Calculated properties

Task: estimate the GGA-PBEsol result for a substitutional zirconium impurity at the tantalum site (next to 12 Co and 4 Ta) in TiTa$_3$Co$_8$ (#115) (on 1 of 6 sublattice sites).
Answer: substitution energy E$_{sub}$ -0.1 eV

Task: estimate the revTPSS result for a neutral cesium vacancy in CsCrTe$_2$ (#160) (pure-element reservoirs, 28-atom supercell) (remark: doubtful: it includes the strain energy of another functional's geometry).
Answer: formation enthalpy 1.5 eV

Task: estimate the GGA-PBEsol result for CsRbNbCl4Br2 (I-4m2).
Answer: K$_0$ 13 GPa

Q: What does GGA-PBEsol give for a substitutional sulfur impurity at the arsenic site in In$_3$P$_2$As (#25) (on 1 of 4 sublattice sites) (remark: doubtful)?
A: The substitution energy E$_{sub}$ is -0.1 eV.

Task: estimate the HSE result for the (100) surface of CaLa2Pt2 (P4/mbm) (11.9 Å film).
Answer: work function φ 2.7 eV

Q: What does rev-vdW-DF2 give for a substitutional tungsten impurity at the tantalum site in TaZn$_3$ (#123) (on 1 of 8 sublattice sites)?
A: The electronic density of states near the Fermi level (within about 0.4 eV) is 0.292 states/eV per atom.

Task: estimate the r²SCAN result for a neutral silver vacancy in Ba$_2$AgCu (#160) (pure-element reservoirs, 28-atom supercell).
Answer: formation enthalpy 0.9 eV

Q: What does r²SCAN give for the (1 0 0) facet of MnFe$_7$ (#65) (6.9 Å thin film)?
A: The work function φ is 3.7 eV.

Task: estimate the LDA result for Pd$_5$PbSb (#123).
Answer: electronic density of states near the Fermi level (within about 0.4 eV) 0.413 states/eV per atom

Task: estimate the r²SCAN result for the (1 0 0) facet of CaMnRuSi$_2$ (#119) (7.9 Å thin film).
Answer: electronic density of states near the Fermi level (within about 0.2 eV) 0.504 states/eV per atom, spin polarisation in the vicinity of the Fermi level -32.83 % and maximum local spin moment 3.713 Bohr magnetons

Q: What does HSE give for a neutral arsenic vacancy (site 1 of 3) in GaAl$_5$P$_3$As$_3$ (#6) (pure-element reservoirs, 24-atom supercell) (remark: doubtful: it includes the strain energy of another functional's geometry)?
A: The formation enthalpy is 4.3 eV.

Task: estimate the r2SCAN+D3(BJ) result for P substituting for O (site 3 of 7) in Al2Ti2GeO9 (C2/m) (1 in 18) (remark: doubtful).
Answer: total spin moment per cell 0.500 Bohr magnetons and maximum local spin moment 0.242 Bohr magnetons

Task: estimate the HSE result for the (1 1 1) facet of Ir$_6$Al$_2$B (#225) (13.6 Å thin film) (remark: doubtful: it includes the strain energy of another functional's geometry).
Answer: surface energy 2.5 J/m^2

Task: estimate the PET-OMAD-S (machine-learned potential) result for TaAu$_2$Cu (#99).
Answer: single-crystal elastic constant C44 68.03 GPa, Poisson's ratio ν$_H$ in the Hill approximation 0.392, longitudinal wave speed c$_L$ in a polycrystal 3.658 km s⁻¹, transverse wave speed c$_T$ in a polycrystalline solid 1.542 km s⁻¹ and Debye temperature from elastic constants 207.6 K

Q: What does r²SCAN give for the (1 1 0) facet of zinc-blende LiCl (3.8 Å thin film)?
A: The E$_{vac}$ − E$_{CBM}$ is 1.4 eV.

Q: What does SevenNet-0 (machine-learned potential) give for a neutral cadmium vacancy (site 5 of 6) in Cd$_6$ZnTe$_7$ (#160) (pure-element reservoirs, 42-atom supercell)?
A: The formation enthalpy is 1.7 eV.

Q: What does r2SCAN+rVV10 give for a neutral Cr-on-Ru antisite (site 1 of 5) in CrRu5 (Cm) (36-atom cell, Cr-rich)?
A: The formation enthalpy is 0.6 eV.

Q: What does HSE give for NaCdAs (Pnma) (remark: doubtful: it includes the strain energy of another functional's geometry)?
A: The heat of formation is -0.5 eV atom⁻¹.

Task: estimate the r2SCAN+D3(BJ)-ATM result for Ta$_4$AlC$_3$ (#194).
Answer: electronic density of states near the Fermi level (within about 0.4 eV) 0.305 states/eV per atom

Q: What does MACE-MPA-0 (machine-learned potential) give for Hf$_2$In$_5$ (#127)?
A: The mean atomic volume is 24 Å3/atom.

Task: estimate the SOGGA result for the (1 0 0) facet of Y$_4$BiTe$_3$ (#139) (15.3 Å thin film) (remark: doubtful: it includes the strain energy of another functional's geometry).
Answer: surface energy 0.5 J/m^2

Q: What does HSE give for a substitutional silicon impurity at the aluminum site in L12 Pt$_3$Al (on 1 of 8 sublattice sites)?
A: The electronic density of states near the Fermi level (within about 0.4 eV) is 0.465 states/eV per atom.

Q: What does MACE-MPA-0 (machine-learned potential) give for neutral silicon on the germanium site in GeSiC (#164) (pure-element reservoirs, 24-atom supercell)?
A: The formation enthalpy is -0.6 eV.

Task: estimate the SCAN result for a neutral zinc vacancy (site 1 of 2) in CdHg$_3$Zn$_2$Te$_6$ (#6) (pure-element reservoirs, 24-atom supercell) (remark: doubtful: it includes the strain energy of another functional's geometry).
Answer: formation enthalpy 2.1 eV

Q: What does HSE12s give for the (1 1 0) facet of KNa$_2$P (#225) (10.1 Å thin film)?
A: The calculated bandgap energy is 0.6 eV.

Q: What does r²SCAN give for the (1 0 0) facet of Nb$_6$MoCr (#139) (6.8 Å thin film) (remark: doubtful: the cells may be in different spin or electronic states, so their differences needn't come from the stated change)?
A: The electronic density of states near the Fermi level (within about 0.2 eV) is 0.873 states/eV per atom.

Q: What does r2SCAN+SOC give for the (0 0 1) facet of Pd$_4$Au (#71) (20.8 Å thin film)?
A: The work function φ is 4.9 eV.

Task: estimate the MACE-MPA-0 (machine-learned potential) result for Y$_3$PtGa$_3$Sn$_2$ (#189).
Answer: single-crystal elastic constant C44 42.95 GPa, Poisson's ratio ν$_H$ in the Hill approximation 0.328, longitudinal wave speed c$_L$ in a polycrystal 3.762 km s⁻¹, transverse wave speed c$_T$ in a polycrystalline solid 1.902 km s⁻¹ and Debye temperature from elastic constants 224.4 K

Task: estimate the r2SCAN+SOC result for the (1 0 1) facet of Ca$_2$Ag (#140) (12.2 Å thin film).
Answer: work function φ 2.8 eV

Task: estimate the GGA-PBEsol result for Ca$_2$Cu$_4$ZnGa$_3$ (#115).
Answer: electronic density of states near the Fermi level (within about 0.4 eV) 0.461 states/eV per atom

Q: What does r²SCAN give for SrRu$_2$SiP (#107)?
A: The lattice constant a is 4.141 angstrom, the unit cell dimension c is 10.51 angstrom, the volumetric mass density is 6.430 g/cm³, the average nearest-neighbor distance is 2.524 angstrom and the shortest nearest-neighbor distance is 2.321 angstrom.

Q: What does PET-OMAD-S+D3(BJ) (machine-learned potential) give for SiBiTe3 (R-3)?
A: The polycrystalline shear modulus in the Voigt-Reuss-Hill approximation is 18.00 GPa, the Young's modulus E in the Hill approximation is 46.15 GPa, the single-crystal elastic constant C11 is 61.94 GPa, the single-crystal elastic constant C12 is 19.21 GPa, the single-crystal elastic constant C13 is 26.23 GPa and the single-crystal elastic constant C33 is 50.79 GPa.